First-principles data

Task: estimate the r2SCAN+rVV10 result for PtBiSb in P2$_{1}$3.
Answer: modulus of rigidity 49 GPa and Young's modulus E 128 GPa

Q: What does r2SCAN+rVV10 give for AgGaTeS in Cc?
A: The modulus of rigidity is 18 GPa and the Young's modulus E is 49 GPa.

Task: estimate the r2SCAN result for MgIr$_{6}$Al$_{5}$ in Immm.
Answer: modulus of rigidity 141 GPa and Young's modulus E 352 GPa

Q: What does r2SCAN give for Fe3GeTe2 in P63/mmc?
A: The modulus of rigidity is 17 GPa and the Young's modulus E is 44 GPa.

Task: estimate the r2SCAN result for CaPtSi$_{2}$ in Cmcm.
Answer: modulus of rigidity 45 GPa and Young's modulus E 118 GPa

Q: What does r2SCAN+rVV10 give for Sc5Hf3N8 in R-3m?
A: The modulus of rigidity is 188 GPa and the Young's modulus E is 447 GPa.

Q: What does r2SCAN give for kappa-disodium disilicate?
A: The modulus of rigidity is 33 GPa and the Young's modulus E is 79 GPa.
In the lab, Na2Si2O5 (amorphous) shows a shear modulus of 22.9 GPa and a Young's modulus of 60.3 GPa.

Task: estimate the r2SCAN result for Ca3Au3In in Pnma.
Answer: modulus of rigidity 21 GPa and Young's modulus E 57 GPa

Task: estimate the r2SCAN result for pyrochlore lutetium dititanate.
Answer: modulus of rigidity 112 GPa and Young's modulus E 284 GPa

Q: What does PBEsol give for TcZn8Si7Sb16 in #82?
A: The modulus of rigidity is 28 GPa and the Young's modulus E is 73 GPa.

Task: estimate the r2SCAN result for Sc$_{3}$MgCu$_{4}$ in R$\bar{3}$m.
Answer: modulus of rigidity 47 GPa and Young's modulus E 121 GPa

Q: What does r2SCAN give for Mg$_{5}$Ag$_{3}$ in I4/mcm?
A: The modulus of rigidity is 33 GPa and the Young's modulus E is 84 GPa.

Q: What does r2SCAN+rVV10 give for Co$_{2}$(HPO$_{2}$S)(HPO$_{3}$)·2H$_{2}$O in Pca2$_{1}$?
A: The modulus of rigidity is 17 GPa and the Young's modulus E is 46 GPa.

Task: estimate the r2SCAN+rVV10 result for Sr$_{2}$MnAs$_{2}$ in Cmc2$_{1}$.
Answer: modulus of rigidity 28 GPa and Young's modulus E 70 GPa

Q: What does r2SCAN+rVV10 give for InTaSe$_{2}$ in P$\bar{6}$m2?
A: The modulus of rigidity is 25 GPa and the Young's modulus E is 64 GPa.

Task: estimate the r2SCAN result for Ti3ON in C2/m.
Answer: modulus of rigidity 81 GPa and Young's modulus E 215 GPa

Q: What does r2SCAN give for MgZr$_{6}$Sn in P$\bar{6}$m2?
A: The modulus of rigidity is 47 GPa and the Young's modulus E is 121 GPa.

Q: What does r2SCAN give for BiNi$_{2}$InO$_{6}$ in R3?
A: The modulus of rigidity is 73 GPa and the Young's modulus E is 190 GPa.

Q: What does r2SCAN+rVV10 give for Ga$_{3}$SbTe$_{3}$ in Cm?
A: The modulus of rigidity is 23 GPa and the Young's modulus E is 56 GPa.

Task: estimate the r2SCAN result for CaSc$_{2}$S$_{4}$ in Pnma.
Answer: modulus of rigidity 41 GPa and Young's modulus E 104 GPa

Task: estimate the r2SCAN result for TaNi3Pt4 in I4/mmm.
Answer: modulus of rigidity 103 GPa and Young's modulus E 270 GPa

Q: What does r2SCAN give for V$_{3}$Cr$_{3}$C in Fd$\bar{3}$m?
A: The modulus of rigidity is 137 GPa and the Young's modulus E is 350 GPa.

Q: What does r2SCAN+rVV10 give for Tl$_{3}$TaS$_{4}$ in I$\bar{4}$3m?
A: The modulus of rigidity is 7 GPa and the Young's modulus E is 19 GPa.

Q: What does r2SCAN give for BaHf(BO$_{3}$)$_{2}$ in R$\bar{3}$?
A: The modulus of rigidity is 43 GPa and the Young's modulus E is 113 GPa.

Task: estimate the r2SCAN result for TbTi4N6 in #12.
Answer: modulus of rigidity 134 GPa and Young's modulus E 332 GPa

Task: estimate the r2SCAN result for MnGaAl$_{2}$ in I4/mmm.
Answer: modulus of rigidity 54 GPa and Young's modulus E 135 GPa

Q: What does r2SCAN give for ordered ZnTe$_{0.25}$Se$_{0.75}$ in I$\bar{4}$2m?
A: The modulus of rigidity is 29 GPa and the Young's modulus E is 74 GPa.

Q: What does r2SCAN give for ZrNb3N6 in P21/m?
A: The modulus of rigidity is 129 GPa and the Young's modulus E is 333 GPa.

Task: estimate the r2SCAN result for CuHg$_{2}$InSe$_{4}$ in Cm.
Answer: modulus of rigidity 17 GPa and Young's modulus E 46 GPa

Task: estimate the r2SCAN+rVV10 result for half-Heusler MgAuSn.
Answer: modulus of rigidity 33 GPa and Young's modulus E 87 GPa

Q: What does r2SCAN give for Y$_{2}$AgS in R$\bar{3}$m?
A: The modulus of rigidity is 36 GPa and the Young's modulus E is 92 GPa.

Q: What does r2SCAN give for Cs3AuSi4 in Pmmn?
A: The modulus of rigidity is 11 GPa and the Young's modulus E is 27 GPa.